DFT results

[rev-vdW-DF2] Ag3Cu (space group Pm-3m, No. 221): E_form = 0.07 eV atom⁻¹
[DFT-LDA] TiFeCuIn (space group F-43m, No. 216) (remark: not the ground state): E_form = -0.09 eV atom⁻¹
[DFT (r2SCAN)] Zr2Al (space group I4/mmm, No. 139): E_form = -0.32 eV atom⁻¹
[vdW-DF-cx] ScFeGa5 (space group P4/mmm, No. 123): E_form = -0.44 eV atom⁻¹
[DFT (r2SCAN)] ordered Mg0.5Hg0.25Zn0.25Te (space group I-42m, No. 121): E_form = -0.71 eV atom⁻¹
[BEEF-vdW] Ba3Sc2Cu2O5Te2 (space group I4/mmm, No. 139): E_form = -2.39 eV atom⁻¹
[MACE-MPA-0+D3(BJ) (machine-learned potential)] Te3Se5O18 (space group R3, No. 146): E_form = -0.88 eV atom⁻¹
[MACE-MPA-0 (machine-learned potential)] Hg4S2SeTe (space group Cm): E_form = -0.15 eV atom⁻¹
[r2SCAN+SOC] Ag3BiS4 (space group I-42m): E_form = -0.07 eV atom⁻¹
[DFT-LDA] CdZn5S6 (space group R3m, No. 160) (remark: doubtful: it includes the strain energy of another functional's geometry): E_form = -0.83 eV atom⁻¹
[hybrid DFT (HSE06)] La2SnSi3Sb2 (space group Fmmm): E_form = -0.29 eV atom⁻¹
[r2SCAN+D3(BJ)-ATM] Mg2La3Ag (space group P4/mmm, No. 123): E_form = -0.16 eV atom⁻¹